Calculated properties

Task: estimate the DFT-LDA result for Ga2SeS in P3m1 (+1.5% uniaxial strain along [1-100], other dimensions held).
Answer: energy relative to the unstrained cell 1.542 meV/atom and uniaxial stress, positive in tension 1.596 GPa

Q: What does Stillinger-Weber (force field) give for Zn2STe in P3m1 (-1.5% uniaxial strain along [0001])?
A: The energy relative to the unstrained cell is 1.680 meV/atom and the uniaxial stress, positive in tension is -1.465 GPa.